orthorhombic (Pca2_1) Hf0.5Zr0.5O2(001) ferroelectric capacitor with Mo(110) electrodes at zero bias, abrupt-interface single-domain slab with 8 cation planes, ordered cation arrangement, -1% equibiaxial strain, film lattice imposed in plane on bcc Mo, zero of polarization at cubic fluorite by PBEsol with a finer k-mesh on r²SCAN+rVV10 geometries (remark: the same calculation in HSE06 missed its lab check) => electron barrier height for polarization directed away from the interface 1.64 eV, φBn at the interface where P points from the film into the electrode 1.66 eV, p-type SBH (polarization away from the interface) 2.42 eV, hole barrier height for polarization directed toward the interface 2.39 eV
(001)-oriented SrRuO3/P4mm-BaTiO3/SrRuO3 heterostructure with RuO2-terminated electrodes under short-circuit boundary conditions, 17 cation layers, BaO-terminated, cubic perovskite SrRuO3 strained to match the film, abrupt interfaces, single domain by RPBE on r²SCAN+rVV10 geometries (remark: the same calculation in HSE06 missed its lab check; sensitive to spin; a band edge may be pinned at the Fermi level) => electron barrier height for polarization directed away from the interface 0.86 eV, φBn at the interface where P points from the film into the electrode 0.15 eV, p-type SBH (polarization away from the interface) 1.03 eV, hole barrier height for polarization directed toward the interface 1.73 eV
m-phase (P21/c) Hf0.5Zr0.5O2(001) capacitor with W(110) top and bottom electrodes shorted together, 8 cation planes thick, ordered alloy, clamped to the polar phase's lattice, twofold axis a along the polar phase's long axis, bcc W strained to fit the film, abrupt single-domain model by RPBE on r²SCAN+rVV10 geometries (remark: the same calculation in HSE06 missed its lab check) => Schottky barrier for electrons, averaged over the two electrodes 0.93 eV, average p-type Schottky barrier height of the two interfaces 2.99 eV